Q: What does ωB97M-V//r²SCAN+rVV10 give for C2H4 adsorbed on a free monolayer of MoS2 (coverage 0.72 per nm², intact) (remark: not checked against measurements)?
A: The E_slab+ads − E_slab − E_ads,free is -0.23 eV.